DFT results

- Pt4Ni3Ga (100) surface (space group #139), 5.8 Å film: HSE06 (remark: doubtful: the cells may be in different spin or electronic states, so their differences needn't come from the stated change) density of states within about 0.2 eV of the Fermi level 0.309 states/eV per atom, spin polarisation near the Fermi level -27.00 %, largest spin moment on one atom 1.459 μB
- VNiGa (space group #187), Pb at the Ga position, 1 in 12: HSE06 substitution energy 2.23 eV